First-principles data

Formula & Symmetry & System & Theory & Remark & Result & lab value \\
\hline
CaGa$_4$O$_7$ & C2/c, #15 & - & r2SCAN & - & bulk elastic modulus 114 GPa & - \\
PdGa15RhSn7O40 & P1 & - & r²SCANh & - & total magnetic moment per atom 0.00 μB per atom & - \\
MnSc$_2$O$_4$ & Cmcm, #63 & - & r²SCAN+U & - & total magnetic moment per atom 0.00 μB per atom & - \\
LaZnSbO & P4/nmm & (102) surface & r²SCAN+rVV10 & - & valence band maximum below the vacuum level 3.50 eV & - \\
YPdGa & Pnma, #62 & - & r2SCAN & - & E$_f$ -0.94 eV/atom & - \\
V$_5$Mn$_4$FeCu$_2$ & Pmma, #51 & - & r2SCAN & - & shear modulus 75 GPa; elastic modulus (E) 183 GPa & - \\
Na$_7$SrAl$_8$O$_{15}$N & P1, #1 & - & r2SCAN & - & total magnetic moment per atom 0.00 μB per atom & - \\
SiC & Pbca, #61 & - & HISS & - & computed electronic band gap at the HISS level 3.87 eV; offset of the lowest direct gap above the band gap calculated with HISS 0.07 eV & SiC (2H, P63mc): band gap 3.3 eV \\
VFeRuAl & F-43m & - & HSE06 & - & computed minimum direct band gap 1.04 eV; computed energy gap including spin-orbit interaction 0.71 eV & - \\
Ag2HfI2Cl4 & P2/c & - & r²SCAN+rVV10 & - & E$_f$ -1.32 eV/atom & - \\
Mg$_3$NiO$_4$ & P4/m, #83 & - & r²SCAN+U & - & shear modulus 30 GPa; elastic modulus (E) 81 GPa & - \\
La$_2$Zn$_2$O$_5$ & Pnma, #62 & - & r²SCAN+U & - & total magnetic moment per atom 0.00 μB per atom & - \\
Mn3Al2B2 & Cmmm & - & r2SCAN & - & E$_f$ -0.35 eV/atom & - \\
LaYMgTeSe3 & Pnma & - & r2SCAN & - & shear modulus 17 GPa; elastic modulus (E) 45 GPa & - \\
SrLa2SnF4 & R-3m & - & r2SCAN & - & E$_f$ -3.23 eV/atom & - \\
BeBCN$_3$ & P6$_3$/m, #176 & - & a calculation of effective masses (r²SCAN on HSE06's structure, without spin-orbit coupling) & - & energy of the lowest opposite-spin conduction state above the conduction band minimum 0.00 eV; energy separation to the next conduction band at the CBM 0.55 eV; smallest separation ΔE$_{min}$ to the next band for near-edge hole states 0.00 eV; effective hole mass m$_h$* along the direction of smallest mass 0.97 m0; highest hole effective mass in any crystal direction 35.65 m0; abs(E$_v$↑ − E$_v$↓) 0.00 eV & - \\
calcium titanate-type MgAl$_2$O$_4$ & - & (130) face, against: GaN & r2SCAN & - & semilocal IP 5.85 eV; EA (semi-local DFT) -0.37 eV & - \\
LuPd & Cmcm, #63 & - & r²SCAN+rVV10 & - & density ρ 11.42 g/cm3; formation energy with respect to competing phases -48 meV atom⁻¹; E$_{coh}$ per atom 5.46 eV/atom; total DOS at the Fermi energy 0.58 per eV per atom & - \\
WN & Pm-3m & - & r2SCAN & - & shear modulus 246 GPa; elastic modulus (E) 604 GPa & WN (phase not stated): Young's modulus 390 GPa (single crystal) \\
Ag15InSn7TcSe8S16 & P1, triclinic & - & r²SCANh & the magnetic order is undecided & total magnetic moment per atom 0.10 μB per atom & - \\
Ti16Ge8O47Te & P1 & gap: HSE06, wavelength: 589, thickness: 500 & r²SCAN with independent particles and HSE06's gap, at 589 nm & - & index of refraction at λ = 589 nm (if hν is below the direct bandgap) 1.78; birefringence Δn at 589 nm for a photon energy below the direct gap 0.042 & - \\
NiSbAsO$_4$ & Pmc2$_1$, #26 & - & r²SCAN+U & - & bulk elastic modulus 67 GPa & - \\
chalcopyrite MgGeP$_2$ & - & - & derived from HSE06, and from the study of doping limits (r²SCAN, against HSE06's band edges) & - & separation of the n-type and p-type Fermi-level pinning energies 1.54 eV & - \\
LaPd$_2$ & Cmcm, #63 & - & r2SCAN & - & density ρ 9.18 g/cm3; formation energy with respect to competing phases 22 meV atom⁻¹; E$_{coh}$ per atom 4.88 eV/atom; total DOS at the Fermi energy 0.43 per eV per atom & - \\